Mg and Ti co-doped wurtzite Al0.75Sc0.25N (8.33% and 8.33% of cation sites, respectively), stress-free, Al28Sc12Ti4Mg4N48 SQS supercell, one configuration by HSE06 on r2SCAN+rVV10 geometries (remark: this method missed its lab check) -> theoretical bandgap (counting any defect levels) 3.10 eV
Co_W–H_ad complex in free-standing monolayer 2H-WSe2 by rev-vdW-DF2 (remark: such values missed their lab check) -> (-/2-) level relative to the valence band maximum 1.96 eV, (-/2-) level's depth below the conduction band minimum -0.36 eV, charge-state transition energy E(-1/-2) on the absolute vacuum scale -3.36 eV
L10 TiAl(101) / 7.2 Cl atoms per nm² / L10 TiAl(101) junction, lower layer first, close-packed directions parallel, aligned electrodes by DFT-r2SCAN (remark: this method missed its lab check; an idealized interface; the parted faces rebuild; a lower structure may exist) -> work of separation at the weakest cut 0.76 J m⁻²
GaN, pair made of the F interstitial and Si incorporated on the Ga sublattice, charge 0, Cs symmetry, local vibrational mode: the 7th highest of 10 found about its light atoms, shared by the defect's F and Si, in a phonon gap by DFT-r2SCAN (remark: further local modes may be missing) -> fraction of the mode's kinetic energy on one N atom 2.45 Å from the defect F atom 0.02, inclination to the c axis of the motion of the fluorine atom in the defect 62 °